DFT results

HSE06 predicts that a neutral Rh-on-Zn antisite (site 3 of 3) in ZrRh3Zn2 (P-3m1) (36-atom cell, from the pure elements) (remark: doubtful: it includes the strain energy of another functional's geometry) has an energy of formation of 2.14 eV. HSE06 predicts that the (010) surface of AgInSe2 (Pna21) (17.1 Å film) has an average nearest-neighbor distance of 2.585 angstrom, a slab thickness between the outermost nuclei of 15.97 angstrom and a shortest interatomic distance d_min of 2.471 angstrom. LAK predicts that hexagonal Ti₂CAs (P6₃/mmc) has an E_form of -0.90 eV atom⁻¹. PBEsol predicts that N substituting for O in KAlC2O6 (R-3) (4.17% N) has a total magnetic moment per cell of 1 μ_B and a largest on-site spin moment of 0.415 μ_B. r2SCAN predicts that a substitutional W impurity at the Ca site (W_Ca) in powellite (calcium molybdate) (site fraction 1/4) has an a of 5.090 angstrom, a c-axis lattice parameter of 10.85 angstrom, an average bond length at the dopant site (8 nearest neighbors) of 2.105 angstrom and a volumetric strain based on volume per atom of -10.03 %. r²SCAN+D3(BJ) gives rhombohedral hafnium disulphide (R3̄m) an average volume per atom of 22.9 A^3/atom. LDA predicts that orthorhombic Zr₂CuP (Amm2) has a near-Fermi-level density of states (DOS, window half-width ≈ 0.4 eV) of 0.662 states/eV per atom. r²SCAN+rVV10 predicts that Ir substituting for Ru in CaRuBN (P4/nmm) (25% Ir) has a near-Fermi-level density of states (DOS, window half-width ≈ 0.4 eV) of 0.419 states/eV per atom. SevenNet-l3i5 (machine-learned potential) gives Cd2HgS2Se (Cmc21) a frequency of the lowest Γ-point optical mode (negative values denote imaginary frequencies) of 28.24 cm⁻¹. rVV10 gives a neutral Pt vacancy defect (Vac_Pt) (site 3 of 4) in monoclinic Pt₄SSe₄Te₃ (Pm) (supercell of 24 atoms) (remark: doubtful: this method may have relaxed the cell to another structure than the given one) a near-Fermi-level density of states (DOS, window half-width ≈ 0.4 eV) of 0.435 states/eV per atom. GAM gives the (101) surface of tetragonal Ta₃WRu₂ (P4/mmm) (film thickness 6.0 Å) an E_vac − EF of 4.07 eV. r2SCAN predicts that the (110) surface of cubic MgMnAu₂ (Fm3̄m) (film thickness 9.0 Å) has an average nearest-neighbor distance of 2.762 angstrom, a slab thickness between the outermost nuclei of 6.971 angstrom and a shortest interatomic distance d_min of 2.737 angstrom.